DFT results

[r²SCAN] Pt₇Cu [Fm3̄m], dilute Sr dopant (remark: it replaces Cu; with a chemical potential of -0.66 eV for the replaced atom): heat of solution ΔH_sol from the pure element = -1.11 eV
[r²SCAN] CrRhSnO₆ (110) [P4₂nm], top layer 3 O, then Cr₂Rh₂Sn₂O₆: WF = 6.27 eV
[r²SCAN] half-Heusler NbRuSb (110), top layer NbRuSb, then NbRuSb: surface energy σ = 1.97 J/m²
[r²SCAN with HSE06 band edges] SrGaAlS₄ [P4/nbm], iron-for-gallium substitution: transition level ε(+1/0) measured from the VBM = 0.44 eV, transition level ε(+1/0) measured down from the CBM = 3.31 eV, transition level ε(0/−1) measured from the VBM = 2.45 eV, transition level ε(0/−1) measured down from the CBM = 1.29 eV